Calculated properties

Rh3Si in P4/mmm | DFT-PBEsol | density ρ 10.65 g/cm3 | avg. NN distance r_NN 2.522 Å | lattice parameter along the a axis 2.784 Å | length of lattice vector c 6.774 Å | average distance from the Rh site to its first coordination shell 2.710 Å
ScRbO2 in P4/nmm, external pressure of 3 GPa | DFT-r2SCAN | density ρ 4.011 g/cm3 | avg. NN distance r_NN 2.153 Å | d_min(Sc–any atom) 1.845 Å